Simulation summary

crystal	case	theory	remark	no. of mobile electrons per dopant atom
Tl-substituted R3m InGaZnO₄ (Zn-site fraction 6.25%, dopant density 7.7×10²⁰ cm⁻³)	ordered uncharged dopants in a crystal with separate gallium and zinc layers, r2SCAN-optimized lattice of the undoped material, spin-orbit effects ignored	DFT-r2SCAN	not checked against measurements; one dopant per cell can't show mixed charge states	1
Cl-substituted GaN (P63mc, N-site dopant fraction 2.78%, dopant concentration 1.2×10²¹ cm⁻³)	periodic dopants in charge state q = 0, undoped lattice parameters from r2SCAN, w/o SOC	DFT-r2SCAN	not checked against measurements	2
ZnO (space group P6_3mc) doped with 8.8×10²⁰ cm⁻³ of Ce replacing 2.08% of the Zn atoms	neutral dopants repeated periodically, r2SCAN lattice constants of the undoped host, site symmetry m (Cs), SOC neglected	LAK on r2SCAN geometries	not checked against measurements; another form is close in energy, and other methods may prefer it; the relaxation didn't fully converge; one dopant per cell can't show mixed charge states	1
substitutionally Br-doped HfS₂ (P-3m1, 2.08% of S sites, 6.2×10²⁰ cm⁻³)	layered bulk crystal, periodic neutral dopants, pristine r2SCAN+rVV10 cell, no SOC	r2SCAN on r2SCAN+rVV10 geometries	not checked against measurements	1